Calculations on SnSb2 (Cmmm) with r2SCAN+rVV10 yield a shear modulus of 30 GPa and a Young's modulus of 77 GPa. With r2SCAN, we obtain for the (1 1 1) facet of fluorite-type PtAl$_2$ (Fm$\bar{3}$m, #225) a work function of 4.19 eV. With r2SCAN, we obtain for Zn$_3$Ta$_2$N$_3$ (R$\bar{3}$m, #166) a net moment of 0.06 μB/atom. Calculations on V$_5$Si$_3$B (P6$_3$/mcm, #193) with r2SCAN yield a bulk modulus of 218 GPa. Calculations on La3Si6N11 (P4bm) with r2SCAN yield a density of 4.87 g/cm³ and a cohesive energy of 6.15 eV/atom. With r2SCAN's bands fitted to HSE06's (with spin-orbit coupling), we obtain for Ag$_2$PdO$_3$ (R3c, #161) (temperature: 900, bands: hse06, carriers: electrons, doping: 19) a band gap of the bands used, in HSE06 with spin-orbit coupling of 1.49 eV. With HSE06, we obtain for Cu$_3$Ag$_3$Sn$_4$Ge$_6$P$_{12}$ (R3m, #160) a calculated least direct gap of 0.58 eV, a density of 5.33 g/cm³ and an energy above competing phases of 41 meV/atom. With r2SCAN+rVV10, we obtain for the (11-24) surface of TiCuSn (P63mc) a surface energy of 1.59 J/m2.